Simulation summary

PBEsol run on Al2AsSb (R3m), +0.5% strain applied along the [11-20] axis finished: E_strain = 0.166 meV/atom, uniaxial normal stress (compression negative) = 0.431 GPa
PBEsol run on Ru3CuAl2 (P3m1) finished: frequency of the lowest Γ-point optical mode (negative values denote imaginary frequencies) = 50.38 cm⁻¹, ab-plane electron-phonon resistivity at 300 K = 42.42 μΩ cm, e-ph resistivity at 300 K (I ∥ c) = 78.41 μΩ cm, EPC constant λ = 0.821, mean free path of electrons at 300 K = 2.370 nm
PBEsol run on ScNb2B4 (Immm) finished: formation energy from the elements = -0.87 eV atom⁻¹
LDA run on Ga4PBi2Sb (R3m) finished: formation energy from the elements = -0.06 eV atom⁻¹
SevenNet-l3i5 (machine-learned potential) run on ScNb2Pt6Ni3 (C2/m) finished: transverse sound velocity vt of the polycrystalline aggregate = 1.948 km/s, Debye characteristic temperature from elastic data = 265.3 K
B3PW91 run on CdInAsS (R3m), -1.5% strain applied along the [0001] axis finished: calculated min. direct gap = 1.143 eV
HSE06 run on VTa2B2 (P4/mbm) finished: average DOS within approximately ±0.2 eV of the Fermi level = 0.243 states/eV per atom
PBEsol run on Mg2Zn3STe4 (R3m) finished: volume per atom = 28.1 A^3/atom
PBEsol run on Ca2La2Rh (P4/mmm) finished: calculated energy band gap = 0.00 eV
HSE06 run on Rb2LiTeH (P4/mmm) finished: calculated min. direct gap = 2.296 eV
PET-OMAD-S (machine-learned potential) run on BaMg2O3 (Immm) finished: volume per atom = 13.2 A^3/atom
PBEsol run on Mg2Hg2S3Te (Cmmm) finished: Debye characteristic temperature from elastic data = 248.5 K
optB88-vdW run on VMoN2 (P-3m1) finished: average DOS within approximately ±0.2 eV of the Fermi level = 0.504 states/eV per atom, mean Fermi velocity ⟨vF⟩ = 4.670 10⁵ m/s
WC run on RbVBr3 (P63/mmc) (remark: not the ground state) finished: calculated energy band gap = 0.43 eV
SG4 run on Mg3N2 (P63/mmc), -1.5% (0001) biaxial strain (remark: without LO-TO splitting) finished: highest-frequency Γ mode without LO–TO splitting = 677 cm⁻¹
SevenNet-0 (machine-learned potential) run on AuNiAgIn (F222) finished: Γ-point frequency of the computational cell's topmost phonon branch = 166.7 cm⁻¹, ΔH_mix relative to AuAg2In (I-4m2) and AuNi2In (I-4m2) = 52.33 meV/atom